We ran optB88-vdW//r2SCAN+rVV10 on the reaction MoOF4 → MoF4* + O* at a full inhibitor layer of butanethiol (bound by BuSH → C4H9S* + ½ H2; 6.1 per nm²), less one molecule per cell, on clean W(110) (1.48 nm² cell) (remark: not checked against measurements; the reference layer relaxed to a lower form) and found that its ΔEr for forming the adsorbed products from the non-interacting reactants is -3.46 eV. When the reaction O-H* + Si(nBu)(OH)3 → O-Si(nBu)(OH)2* + H2O (Si(nBu)(OH)3 = butyltrihydroxysilane) on amorphous SiO2 with a methylated surface, used as a model of SiOCH, having 2.8 Si-CH3 and 1.4 OH per square nanometer (1.45 nm² cell, gas at 10 Pa) is calculated with transition-state theory on rev-vdW-DF2//r2SCAN+rVV10 (remark: this method missed its lab check on sticking probabilities; one patch of a glass that a learned potential made; the slab may have a lower form), the log10 of net reaction events per site per second at 150 °C, disregarding competing reactions is -8.3, the log10 of net reaction events per site per second at 250 °C, disregarding competing reactions is -7.5, the log10 of net reaction events per site per second at 350 °C, disregarding competing reactions is -6.9 and the log10 of net reaction events per site per second at 450 °C, disregarding competing reactions is -6.5. When the initial uptake of tetrakis(ethylmethylamido)hafnium with no inhibitor on bare Cu(111) versus amorphous SiO2 with 4.1 Si-CH3 per nm² (precursor at 10 Pa) is calculated with transition-state theory on r2SCAN+rVV10 (no better than guessing on published processes) (remark: this method missed its lab check on sticking probabilities; first steps on ideal surfaces, not a film's selectivity; one patch of a glass that a learned potential made; the slab may have a lower form; this approach missed its lab check on selectivity; uptake on Cu(111) may be too high; uptake on methylated SiO2 is rough), the log10 of the uptake rate on Cu(111) over that on methylated SiO2 (150 °C) is 23.2, the log10 of the uptake rate on Cu(111) over that on methylated SiO2 (250 °C) is 21.1 and the log10 of the uptake rate on Cu(111) over that on methylated SiO2 (350 °C) is 19.7. We ran transition-state theory on rev-vdW-DF2//r2SCAN+rVV10 on H2 adsorbed on amorphous TiO2 with 4.1 OH per nm² after the reaction O-H* + MoCp2H2 → O-MoH(C5H5)2* + H2 (1.46 nm² cell, gas at 10 Pa) (remark: not checked against measurements; one patch of a glass that a learned potential made) and found that its lg θeq for molecular adsorption at 250 °C, with no reactions considered is -7.1. We ran rev-vdW-DF2//r2SCAN+rVV10 on the reaction O-[C6H15Si]* + Hf(NMe2)4 → O-Hf(NMe2)3* + [C6H15Si]NMe2 (Hf(NMe2)4 = tetrakis(dimethylamido)hafnium) at a full inhibitor layer of butyl(dimethylamino)dimethylsilane (bound by SiMe2(nBu)(NMe2) + H* → SiC6H15* + C2H7N; 2.5 per nm²), less one molecule per cell, on amorphous HfO2 surface with an OH density of 6.7 nm⁻² (1.19 nm² cell) (remark: not checked against measurements; from a constrained structure, not a true saddle; one patch of a glass that a learned potential made) and found that its ΔETS (vs. separated reactants) is 1.46 eV and its transition-state energy relative to the adsorbed state is 1.88 eV. We ran transition-state theory on rev-vdW-DF2//r2SCAN+rVV10 on the reaction MoF6 → MoF5* + F* at a full inhibitor layer of (dimethylamino)trimethylsilane (bound by SiMe3(NMe2) + H* → SiC3H9* + C2H7N; 2.7 per nm²) on amorphous Al2O3 with 7.2 OH per nm² (1.11 nm² cell, gas at 10 Pa) (remark: not checked against measurements; one patch of a glass that a learned potential made; the slab has a lower form; with estimated vibrations) and found that its log10 of net reaction events per site per second at 250 °C, disregarding competing reactions is -21.8 and its log10 of net reaction events per site per second at 400 °C, disregarding competing reactions is -17.3. When RuO4 adsorbed on a full inhibitor layer of 2,2,6,6-tetramethyl-3,5-heptanedione (enol) (bound by Hthd → C11H19O2* + ½ H2; 1.7 per nm²) on clean TiN(100) surface (1.78 nm² cell, gas at 10 Pa) is calculated with transition-state theory on rev-vdW-DF2//r2SCAN+rVV10 (remark: not checked against measurements; its electronic state is in doubt; with estimated vibrations), the lg θeq for molecular adsorption at 250 °C, with no reactions considered is 0.0. When the reaction Ru(C6H6)(chd·H)* + H2 → RuH(C6H6)* + chd·H2 on amorphous MoO3 with 4.1 OH per nm² (a model of molybdenum's native oxide), carrying the product of O-H* + Ru(C6H6)(chd) → O-Ru(C6H6)(chd·H)* (1.46 nm² cell, gas at 10 Pa) is calculated with transition-state theory on r2SCAN+rVV10 (remark: not checked against measurements; a lower path may exist; one patch of a glass that a learned potential made; the precursor's own reaction is doubtful; with estimated vibrations), the log10(A / s⁻¹) for the reaction from the adsorbed state at 250 °C is 11.4 and the lg(k/s⁻¹) for the reaction starting from the adsorbed state, 250 °C is -3.7. We ran transition-state theory on optB88-vdW//r2SCAN+rVV10 on the reaction Ru(acac)(CO)2* + H2 → RuH(CO)2* + Hacac on amorphous Ta2O5 with 4.7 OH per nm², carrying the product of O-H* + Ru(acac)2(CO)2 → O-Ru(acac)(CO)2* + Hacac (1.27 nm² cell, gas at 10 Pa) (remark: not checked against measurements; a lower path may exist; one patch of a glass that a learned potential made; the precursor's own reaction is doubtful; the reference surface relaxed to a lower form; the slab has a lower form) and found that its Arrhenius activation energy of the surface reaction starting from the adsorbed state at 250 °C is 1.71 eV, its lg(k/s⁻¹) for the reaction starting from the adsorbed state, 250 °C is -5.8, its log10(k_−1/s⁻¹) for the reverse step at 250 °C is 2.4 and its log10 γ (γ = reaction probability per collision) at 250 °C is -18.0. When (cyclopentadienyl)tris(dimethylamido)hafnium adsorbed on a full inhibitor layer of butyl(dimethylamino)dimethylsilane (bound by SiMe2(nBu)(NMe2) → SiC8H20N* + ½ H2; 1.9 per nm²), less one molecule per cell, on bare Ru(0001) (1.57 nm² cell, gas at 10 Pa) is calculated with transition-state theory on rev-vdW-DF2//r2SCAN+rVV10 (remark: not checked against measurements; with estimated vibrations), the lg θeq for molecular adsorption at 250 °C, with no reactions considered is -3.2. When the reaction aniline → NHPh* + H* (by N-H scission) on dimerized Ge(100)-(2×1) surface saturated with one H atom per dimer atom (1.28 nm² cell, gas at 10 Pa) is calculated with transition-state theory on rev-vdW-DF2//r2SCAN+rVV10 (remark: this method missed its lab check on sticking probabilities; the product can fall back, so it assumes a further step that takes 1 s), the log10 of net reaction events per site per second at 150 °C, disregarding competing reactions is -14.3, the log10 of net reaction events per site per second at 250 °C, disregarding competing reactions is -14.2, the log10 of net reaction events per site per second at 350 °C, disregarding competing reactions is -14.0 and the log10 of net reaction events per site per second at 450 °C, disregarding competing reactions is -14.0. When the reaction [C6H6N]* + Ru(EtCp)2 → EtCp* + [C6H6N]Ru(EtCp) (Ru(EtCp)2 = bis(ethylcyclopentadienyl)ruthenium) at a full inhibitor layer of aniline (bound by aniline + OH* → C6H6N* + H2O; 3.3 per nm²), less one molecule per cell, on hexagonal La2O3(0001) surface with a hydroxyl density of 10.0 OH/nm² (1.20 nm² cell) is calculated with r2SCAN+rVV10 (remark: not checked against measurements; the slab has a lower form; the surface has many forms, and lower ones may exist), the reaction energy from the separated reactants to the separated products is 2.84 eV. When tetrakis(dimethylamido)hafnium adsorbed on bare NiSi(010), in the setting Pnma, whose b is the shortest axis (1.13 nm² cell) is calculated with r2SCAN+rVV10 (remark: not checked against measurements; crowded by its periodic images; the slab has a lower form), the molecular ΔE_ads (negative for binding) is -3.66 eV. When the reaction Hacac → acac* + H* (by O-H scission, with the H going to the surface's N; Hacac = acetylacetone (enol)) on pristine cubic TaN(100), distorted (1.54 nm² cell, gas at 10 Pa) is calculated with transition-state theory on optB88-vdW//r2SCAN+rVV10 (remark: r2SCAN+rVV10 missed its lab check on sticking probabilities; a lower path may exist; a structure isn't fully relaxed; its electronic state is in doubt; the ideal slab's distortion is peculiar to this cell; the product can fall back, so it assumes a further step that takes 1 s), the log10 of net reaction events per site per second at 150 °C, disregarding competing reactions is -1.8, the log10 of net reaction events per site per second at 250 °C, disregarding competing reactions is 0.5, the log10 of net reaction events per site per second at 350 °C, disregarding competing reactions is 0.5 and the log10 of net reaction events per site per second at 450 °C, disregarding competing reactions is 0.4. We ran rev-vdW-DF2//r2SCAN+rVV10 on bis(ethylcyclopentadienyl)ruthenium adsorbed on a full inhibitor layer of (dimethylamino)trimethylsilane (bound by SiMe3(NMe2) → SiC5H14N* + ½ H2; 2.0 per nm²), less one molecule per cell, on bare tetragonal W2N(001) (β-Mo2N structure type) (1.46 nm² cell) (remark: not checked against measurements; its electronic state is in doubt; the slab has a lower form) and found that its molecular ΔE_ads (negative for binding) is -0.76 eV. When tetrakis(dimethylamido)hafnium adsorbed on a full inhibitor layer of butylphosphonic acid (bound by BuPO3H2 + OH* → PC4H10O3* + H2O; 1.4 per nm²) on a-WO3 surface (4.1 OH nm⁻²) representing the native oxide of tungsten (1.46 nm² cell) is calculated with rev-vdW-DF2//r2SCAN+rVV10 (remark: not checked against measurements; one patch of a glass that a learned potential made), the molecular ΔE_ads (negative for binding) is -1.30 eV.